crystal & space group & system & method & result \\
\hline
ordered CdSe$_{0.25}$S$_{0.75}$ & R3m & - & r2SCAN+rVV10 & hole mass (in the ab plane) 0.69 m_e; hole mass (along c) 29 m_e \\
KTl2Np3O12 & R-3m & - & HSE06 & theoretical band gap 2.29 eV \\
Mn3 Te4 & C2/m & - & r2SCAN & bulk modulus 46 GPa \\
Cr2 Si2 Y1 & I4/mmm & - & r2SCAN & volume 17.0 Å³ per atom \\
Ac1 Al4 Os1 Si2 & P4/mmm & - & r2SCAN & colour CIELAB (L*) 76; colour CIELAB (a*) 1; colour CIELAB (b*) -1; colour CIELAB (C*) 1 \\
indium monofluoride & Pnma & - & r2SCAN+rVV10 & nearest neighbours (In–F) 2.23 Å \\
As1 Cl3 Sr3 & Pm$\bar{3}$m & - & r2SCAN+rVV10 & electron density of states mass 1.2 m_e; effective density of conduction states at 300 K 3.4e+19 per cm³; distance to the next conduction band 0.00 eV; hole mass 0.53 m_e; hole density of states mass 1.2 m_e; effective density of valence states at 300 K 3.1e+19 per cm³ \\
Cl1 Mg1 S2 Sb1 & C2/m & - & r2SCAN+rVV10 & bulk over shear modulus 1.50; longitudinal sound speed 4.52 km/s; transverse sound speed 2.68 km/s; mean sound speed 2.97 km/s; Debye temperature 314 K; minimum lattice thermal conductivity 0.69 W/(m K) \\
Cr1 Ni2 Ru1 & Pmmn & - & r2SCAN & largest spin moment within a sphere 2.34 μB \\
C$_4$H$_{12}$CoO$_9$ & Cc & - & r2SCAN+U+rVV10 & nearest neighbours (H–O) 0.97 Å; nearest neighbours (H–C) 1.08 Å; nearest neighbours (C–O) 1.26 Å; nearest neighbours (Co–O) 2.06 Å \\
Cs2 Ga1 Rb1 Sb2 & Ibam & - & r2SCAN+rVV10 & electrons per atom (filled shells, Ga 4p) 2.0; electrons per atom (filled shells, Sb 5s) 1.6; band centre from the valence band top (filled shells, Sb 5s) -8.14 eV; electrons per atom (filled shells, Sb 5p) 4.2; band centre from the valence band top (filled shells, Sb 5p) -1.19 eV \\
LaPdSn3 & Pmn21 & - & r2SCAN & reflectance (450 nm) 60 %; reflectance (550 nm) 60 %; reflectance (633 nm) 60 %; reflectance (650 nm) 60 % \\
Al4 Ca1 Ir1 Si2 & P4/mmm & - & r2SCAN & nearest neighbours (Si–Si) 2.36 Å; nearest neighbours (Ir–Al) 2.50 Å; nearest neighbours (Ca–Si) 3.16 Å \\
TiMo3Mn2B4 & Amm2 & - & r2SCAN & electrons per atom (filled shells, B 2p) 2.6; band centre from the Fermi level (filled shells, B 2p) -4.20 eV \\
Pd8As2S & C2/m & - & r2SCAN & field gradient Vzz (As) -3.32 ×10²¹ V/m²; field gradient's asymmetry (As) 0.90; quadrupole coupling size (As) 24.9 MHz; highest NQR line (As) 14.0 MHz; field gradient Vzz (S) -2.60 ×10²¹ V/m²; field gradient's asymmetry (S) 0.51 \\
Ag3 Mg4 Sr2 Zn1 & P$\bar{4}$m2 & - & r2SCAN & electrons per atom (filled shells, Ag 4d) 9.9; band centre from the Fermi level (filled shells, Ag 4d) -5.22 eV; electrons per atom (filled shells, Zn 3d) 10; band centre from the Fermi level (filled shells, Zn 3d) -7.42 eV \\
Pd5 Pt6 Zr1 & Immm & - & r2SCAN & colour CIELAB (L*) 84; colour CIELAB (a*) 0.00; colour CIELAB (b*) 2; colour CIELAB (C*) 2 \\
Fr2 O7 Sr1 Ta2 & I4/mmm & - & HSE06 & theoretical least direct gap 4.19 eV; theoretical band gap with spin-orbit coupling 3.51 eV; theoretical least direct gap with spin-orbit coupling 4.08 eV \\
Ca7 Mn6 O23 Sr1 Ti2 & P1 & - & r2SCAN+U & log moment slope with log volume 0.46; hydrostatic bulk modulus 169 GPa \\
As2 O2 Sr2 Zn3 & I4/mmm & - & r2SCAN shifted to the HSE06 gap & refractive index at 589 nm (across c) 3.12; refractive index at 589 nm (along c) 3.14 \\
Mg6Ag3Ga & P21/m & - & r2SCAN & resistivity times mean free path along worst axis 16.2 ×10⁻¹⁶ Ω m² \\
Ag1 Sb4 & P2$_1$/c & - & r2SCAN+rVV10 & theoretical band gap 0.00 eV \\
Ba1 Pa2 Se5 & I4/mcm & - & r2SCAN+rVV10 & mean Bader charge (Ba) 1.48 e; mean Bader charge (Pa) 1.99 e; mean Bader charge (Se) -1.09 e \\
TiNiSb & F-43m & - & r2SCAN & mean Bader basin volume (Ti) 11.3 Å³; mean Bader basin volume (Ni) 15.2 Å³; mean Bader basin volume (Sb) 25.3 Å³ \\
Ag4Au4Bi & I4/mmm & - & r2SCAN & colour CIELAB (L*) 87; colour CIELAB (a*) 0.00; colour CIELAB (b*) 6; colour CIELAB (C*) 6 \\
Ag4Cl3F2 & C2/c & - & r2SCAN & field gradient Vzz (F) 9.63 ×10²¹ V/m²; field gradient's asymmetry (F) 0.23 \\
Pd2 Pt5 Zn2 & C2/m & - & r2SCAN & interband ε2 (3 eV) 12; interband ε2 (5 eV) 5.2 \\
Gd1 Pd1 Si1 & Pmmn & - & r2SCAN & electrons per atom (filled shells, Gd 5d) 2.1; band centre from the Fermi level (filled shells, Gd 5d) -2.78 eV; electrons per atom (filled shells, Gd 4f) 7.1; band centre from the Fermi level (filled shells, Gd 4f) -5.27 eV; electrons per atom (filled shells, Pd 4d) 9.2; band centre from the Fermi level (filled shells, Pd 4d) -3.69 eV \\
N8 Sc3 Ta1 Zr3 & R$\bar{3}$m & - & r2SCAN & mean interband ε2 from 800 to 2500 nm 2.2 \\
O24 Pd5 Sr15 & R32 & - & HSE06 & theoretical band gap 2.90 eV \\
Ca1 Cl6 Na1 V1 & P$\bar{3}$1c & - & r2SCAN+U+rVV10 & electron mass (in the ab plane) 10 m_e; electron mass (along c) 8.0 m_e \\
Al2 In1 Sb3 & Cc & 121Sb Mössbauer spectroscopy & r2SCAN+rVV10 & mean isomer shift against InSb 1.14 mm/s \\